DFT-r2SCAN run on Al4RhLi3 in I4/mmm finished: smallest principal plasma frequency = 3.98 eV, largest principal value of the plasma frequency tensor = 5.71 eV, plasma frequency for light polarized along a = 5.71 eV, ωp (E ∥ b) = 5.71 eV, c-axis plasma frequency = 3.98 eV, rms Fermi velocity = 7.65 10⁵ m/s